DFT results

Compound, Symmetry, Functional, Remark, Formation energy per atom [eV per atom], measured
InSbTeSSe, Pm, PET-OMat-S+D3(BJ) (machine-learned potential), -, -0.2, -
C15 TaV2, No. 227, LDA, -, -0.1, -
Ba2Au3Si, No. 25, rMS-RPBEl, -, -0.6, -
Ni3V2O8, No. 2, vdW-DF-cx, doubtful: it includes the strain energy of another functional's geometry, -1.7, -
Rh3Mg2In, P4/mmm, PBEsol, -, -0.4, -
Sr6SSe3Te2, C2/m, HSE06, doubtful: it includes the strain energy of another functional's geometry, -2.1, -
LiCa2AsO, No. 123, r2SCAN, -, -2.0, -
anticotunnite Li2O, -, RPA@r²SCAN, -, -2.0, "Li2O (fluorite type, Fm-3m): formation enthalpy = -142.4 kcal/mol (298 K)"
Cu2IrAg, No. 123, PET-OMAD-S (machine-learned potential), -, 0.2, -
La2YTi, No. 47, rev-vdW-DF2, -, 0.2, -
MoCu2, No. 227, HSE06, doubtful: it includes the strain energy of another functional's geometry, 0.3, -
Cs2HgPbSe4, I-4, LDA, -, -0.6, -
WO2, No. 14, HSE06, doubtful: it includes the strain energy of another functional's geometry, -1.6, formation enthalpy = -589.5 kJ/mol (298.15 K)
GeCl3, No. 148, r²SCAN+rVV10, doubtful: it includes the strain energy of another functional's geometry, -1.1, -
HfTaWMo, No. 6, PET-OMat-S (machine-learned potential), -, 0.0, -
Ag8Ge, I4/mmm, HSE06, -, 0.0, -
NaN3, No. 12, WC, doubtful: it includes the strain energy of another functional's geometry, -0.1, NaN3 (R-3m): formation enthalpy = 0.057 eV/atom (298 K)
BaSnTeO6, P-6c2, LDA, doubtful: it includes the strain energy of another functional's geometry, -2.1, -
Zn3CdHg2Se4Te2, No. 8, HSE06, -, -0.6, -
Ta3Nb2W, No. 65, HSE06, -, 0.0, -
Mn2Fe4AlSn5, Immm, r2SCAN, -, 0.0, -
Sn3Be3Se4Te2, No. 156, r²SCAN+SOC, -, -0.4, -
Zr3Ti3SiAs2, No. 189, AM05, doubtful: it includes the strain energy of another functional's geometry, -1.0, -
HfZr2, P-6m2, RPA@r²SCAN, -, 0.0, -
MgZnCdSnSe4, I-4, LDA, -, -0.6, -
Sc2InAlN4, No. 166, optB86b-vdW, -, -1.3, -
FeCo4Ge3, No. 123, LDA, doubtful: it includes the strain energy of another functional's geometry, -0.1, -
HfMoN2, No. 58, HSE06, doubtful: it includes the strain energy of another functional's geometry, -0.9, -
LaFeCoP2, No. 119, rMS-RPBEl, -, -1.0, -
RbLiWO4, No. 82, HSE06, -, -2.3, -
ZnAlAsTe, No. 160, PBEsol, -, -0.4, -
Be3Zn3S4Te2, No. 156, PBEsol, -, -0.7, -